Computed values

According to optPBE-vdW, a neutral Zr vacancy in ZrPd5Ga intermetallic [P4/mmm] (28-atom supercell, elemental reference states) has a defect formation energy of 5.07 eV.
At the HSE06 level, a neutral Ga-on-Cu antisite in YCu4Ga8 intermetallic [C2/m] (26-atom supercell, elemental reference states) (remark: doubtful: it includes the strain energy of another functional's geometry) shows a defect formation energy of 1.28 eV.